DFT results

PBEsol+D3(BJ) run on ordered Sn0.5Ge0.5S0.5Se1.5 (Cm), isolated sheet, 2 layers (remark: doubtful) finished: valence band maximum below the vacuum level = 5.68 eV